Simulation summary

formula	symmetry	theory	remark	result
TiRe2O6	Pbcn	r2SCAN+U	-	largest atomic magnetic moment 0.46 Bohr magnetons; volume magnetization μ_0M 0.00 T; ferromagnetic stabilization energy relative to the lowest competing magnetic order -52 meV per magnetic atom
FeGa7(BAs4O16)(AsO4)5	P1	r2SCAN+U	the magnetic order is undecided	largest atomic magnetic moment 3.86 Bohr magnetons; volume magnetization μ_0M 0.08 T; ferromagnetic stabilization energy relative to the lowest competing magnetic order 0.0 meV per magnetic atom
MnRh4Ga3	Fd-3m	DFT (r2SCAN)	-	largest atomic magnetic moment 3.93 Bohr magnetons; volume magnetization μ_0M 0.50 T; spin polarization ratio at the Fermi energy (absolute value) 7 %; ferromagnetic stabilization energy relative to the lowest competing magnetic order 38 meV per magnetic atom
Nb2PSe2	R-3m	DFT (r2SCAN)	the magnetic order is undecided	largest atomic magnetic moment 0.06 Bohr magnetons; volume magnetization μ_0M 0.02 T; spin polarization ratio at the Fermi energy (absolute value) 7 %; ferromagnetic stabilization energy relative to the lowest competing magnetic order 1 meV per magnetic atom
CoHf2N4	Fd-3m	DFT (r2SCAN)	-	largest atomic magnetic moment 2.79 Bohr magnetons; volume magnetization μ_0M 0.00 T; spin polarization ratio at the Fermi energy (absolute value) 0.00 %; ferromagnetic stabilization energy relative to the lowest competing magnetic order -94 meV per magnetic atom
Ti8Co17Al7	Fm-3m	DFT (r2SCAN)	-	largest atomic magnetic moment 2.27 Bohr magnetons; volume magnetization μ_0M 0.42 T; spin polarization ratio at the Fermi energy (absolute value) 100 %; ferromagnetic stabilization energy relative to the lowest competing magnetic order 11 meV per magnetic atom
Co31Pt9Cu6Ge2	Cm	DFT (r2SCAN)	the magnetic order is undecided	largest atomic magnetic moment 2.06 Bohr magnetons; volume magnetization μ_0M 1.22 T; spin polarization ratio at the Fermi energy (absolute value) 41 %; ferromagnetic stabilization energy relative to the lowest competing magnetic order 1 meV per magnetic atom
CuZnVO4	Imma	r2SCAN+U	the magnetic order is undecided	largest atomic magnetic moment 0.80 Bohr magnetons; volume magnetization μ_0M 0.00 T; ferromagnetic stabilization energy relative to the lowest competing magnetic order -15 meV per magnetic atom
NaLa2FeO6	P21/c	r2SCAN+rVV10	-	largest atomic magnetic moment 2.38 Bohr magnetons; volume magnetization μ_0M 0.00 T; ferromagnetic stabilization energy relative to the lowest competing magnetic order -4 meV per magnetic atom
Sn4Os3O14	Pmn21	DFT (r2SCAN)	-	largest atomic magnetic moment 0.64 Bohr magnetons; volume magnetization μ_0M 0.00 T; spin polarization ratio at the Fermi energy (absolute value) 0.00 %; ferromagnetic stabilization energy relative to the lowest competing magnetic order -53 meV per magnetic atom
Ti5NbN4	Pmmm	DFT (r2SCAN)	the magnetic order is undecided	largest atomic magnetic moment 0.07 Bohr magnetons; volume magnetization μ_0M 0.04 T; spin polarization ratio at the Fermi energy (absolute value) 1 %; ferromagnetic stabilization energy relative to the lowest competing magnetic order 0.0 meV per magnetic atom
Ce2ThCmO8	P4/mmm	DFT (r2SCAN)	-	largest atomic magnetic moment 5.85 Bohr magnetons; volume magnetization μ_0M 0.00 T; ferromagnetic stabilization energy relative to the lowest competing magnetic order -6 meV per magnetic atom